Calculated properties

compound & theory & density of states within about 0.2 eV of the Fermi energy [states/eV per atom] \\
\hline
L12 ScAl₃ & WC & 0.323 \\